Simulation summary

Crystal	Space group	Case	Theory	Remark	Result
Ni4Pt2Co3	-	(100)-oriented film, with a thickness of about 11 Å, orientation given in the ordered crystal's own axes	PBEsol	-	lattice parameter along the a axis 3.582 Å; lattice constant b 7.647 Å; average nearest-neighbour interatomic distance 2.440 Å; geometric thickness (center to center of the outermost atoms) 10.08 Å
Hg2Mg2STe3	Pm, #6	-	PET-OMat-S (machine-learned potential)	-	bulk modulus B_0 36 GPa
Al4RhRu3	I4/mmm, #139	(100) slab, 4.2 Å slab	LDA	-	WF 4.89 eV
Zn2MgS3	Cmc21, #36	(100) slab, 17.4 Å slab	HISS	-	electron affinity (EA) 3.09 eV
Cu2ZrCa	P4/mmm, #123	neutral copper vacancy, 32-atom supercell	r2SCAN	-	DOS within ~0.4 eV of E_F 0.782 states/eV per atom
Ti2HfN3	P4/nmm, #129	-	r2SCAN	-	lattice parameter along the a axis 3.078 Å; c 13.06 Å
SnZn6Ag6	C2/m, #12	magnesium incorporated on the zinc sublattice (site 1 of 2), 1 in every 12 substituted	PBEsol	-	DOS within ~0.4 eV of E_F 0.267 states/eV per atom
PdFeYSi2	I-4m2, #119	-	PBEsol	-	c33 263.7 GPa; c44 99.80 GPa; Voigt-Reuss-Hill Poisson ratio ν_VRH 0.256; polycrystalline longitudinal sound velocity 6.444 km s⁻¹; aggregate shear-wave velocity V_S 3.692 km s⁻¹; Θ_D (elastic) 490.4 K
V2Ti2O7	C2/m	(010) surface, 12.8 Å film	r2SCAN	-	net spin moment 0.36 μ_B/atom
InNi4Ca2Sb3	C222, #21	lanthanum incorporated on the calcium sublattice, 1 in every 6 substituted	LDA	doubtful: it includes the strain energy of another functional's geometry	energy of substitution -0.75 eV
CaLa2ZrO6	R-3	-	PBEsol	-	volume 14.6 Å3/atom
AlCa2Sr	P4/mmm, #123	-	r2SCAN	-	volume 37.0 Å3/atom